Simulation summary

According to DFT-r2SCAN, orthorhombic K₃TaS₂Se₂ (Fmm2, orthorhombic) (using the Rb₃TaS₂Se₂ cell parameters) (remark: without LO-TO splitting) has a highest Γ-point phonon frequency of 426 cm-1.

At the rev-vdW-DF2 level, trigonal WMoS₃Se (P3m1, trigonal) (under uniaxial strain of +3.6% in the [0001] direction, other dimensions fixed) (remark: without LO-TO splitting) shows a highest Γ-point phonon frequency of 453 cm-1.

At the DFT-r2SCAN level, orthorhombic Hf₂ZrGa₃Al₆ (Fmmm, orthorhombic) (biaxially strained by +1.6% in the (001) plane, cell otherwise fixed) (remark: without LO-TO splitting) shows a highest Γ-point phonon frequency of 315 cm-1.

According to DFT-r2SCAN, tetragonal Li₂SrSiS₄ (I4̄2m, tetragonal) (remark: without LO-TO splitting) has a highest Γ-point phonon frequency of 517 cm-1.

At the DFT-PBEsol level, orthorhombic NbMo (Cmm2, orthorhombic) (remark: without LO-TO splitting) shows a highest Γ-point phonon frequency of 254 cm-1.

At the PET-OMat-S (machine-learned potential) level, Sn3Ge2Si3 (P3m1) (at 1 GPa) (remark: without LO-TO splitting) shows a highest Γ-point phonon frequency of 362 cm-1.

At the DFT-r2SCAN level, triclinic Cu₂HgBrCl₂I (P1, triclinic) (biaxial ε∥ = +0.8%, (001) plane) (remark: without LO-TO splitting) shows a highest Γ-point phonon frequency of 241 cm-1.

According to PET-OMAD-S (machine-learned potential), rhombohedral LaCuO₃ (biaxial ε∥ = -1%, (101̄0) plane) (remark: without LO-TO splitting) has a highest Γ-point phonon frequency of 542 cm-1.

According to DFT-r2SCAN, SrBi2HfO6 (R3) (at 4 GPa) (remark: without LO-TO splitting) has a highest Γ-point phonon frequency of 647 cm-1.

According to DFT-HSE06, trigonal Mn₂AlSi₂ (P3̄m1, trigonal) (remark: not the ground state; without LO-TO splitting) has a highest Γ-point phonon frequency of 454 cm-1.

At the DFT-r2SCAN level, Hf2MnRh (P4/mmm) (+1.6% uniaxial strain along [110]) (remark: without LO-TO splitting) shows a highest Γ-point phonon frequency of 246 cm-1.

At the DFT-r2SCAN level, trigonal Ga₃BN₂P₂ (P3m1, trigonal) (remark: without LO-TO splitting) shows a highest Γ-point phonon frequency of 864 cm-1.

At the rVV10 level, Sc2SeTe2 (R-3m) (remark: without LO-TO splitting) shows a highest Γ-point phonon frequency of 252 cm-1.

According to DFT-r2SCAN, hexagonal Mg₂LaCuP₃ (P6₃/mmc, hexagonal) (remark: without LO-TO splitting) has a highest Γ-point phonon frequency of 380 cm-1.

According to BEEF-vdW, orthorhombic GeS (Pnma) (+4.5% shear strain between [010] and [100]) (remark: without LO-TO splitting) has a highest Γ-point phonon frequency of 326 cm-1.

According to PET-OMAD-S (machine-learned potential), AgCuTl2S4 (I-4) (remark: without LO-TO splitting) has a highest Γ-point phonon frequency of 281 cm-1.

According to DFT-r2SCAN, tetragonal Pt₅Au (P4/mmm, tetragonal) (biaxial ε∥ = -1.2%, (001) plane) (remark: without LO-TO splitting) has a highest Γ-point phonon frequency of 180 cm-1.

According to DFT-HSE06, cubic AuZn (Pm3̄m, cubic) (using the AuCu cell parameters) (remark: without LO-TO splitting) has a highest Γ-point phonon frequency of 167 cm-1.

At the SOGGA level, Hg5SSeTe3 (R3m) (remark: without LO-TO splitting) shows a highest Γ-point phonon frequency of 245 cm-1.

At the vdW-DF-C09 level, rhombohedral Ba₂NiLi (R3m, rhombohedral) (remark: without LO-TO splitting) shows a highest Γ-point phonon frequency of 371 cm-1.

At the DFT-r2SCAN level, ZrOTe (P4/nmm) (remark: without LO-TO splitting) shows a highest Γ-point phonon frequency of 546 cm-1.

According to SOGGA11, monoclinic Cd₂HgZnSe₄ (Cm, monoclinic) (remark: without LO-TO splitting) has a highest Γ-point phonon frequency of 192 cm-1.

At the DFT-PBEsol level, monoclinic GaAl₄BP₆ (Cm, monoclinic) (remark: without LO-TO splitting) shows a highest Γ-point phonon frequency of 662 cm-1.

According to DFT-r2SCAN, rhombohedral Hf₂W₃Pt (R3̄m, rhombohedral) (remark: without LO-TO splitting) has a highest Γ-point phonon frequency of 253 cm-1.